DFT results

Compound; Space group; Case; Method; Result
MoS2 (molybdenum(IV) sulfide); -; isolated sheet, bilayer, parallel stacking, S over S; rSCAN; electron affinity 4.28 eV
tetragonal magnesium cadmium sulfide MgCdS2; #122; -; DFT (PBEsol); formation energy -1.02 eV/atom